Crystal; Functional; Minimum distance across the interface d_min [angstrom]; Interface dipole barrier [eV]
P63mc MoN(10-10) on R-3m NaErS2(10-14); r2SCAN+rVV10; 2.38; 1.05
Im-3m Na(111) on R-3m RbTmO2(0001); r2SCAN+rVV10; 4.17; 1.24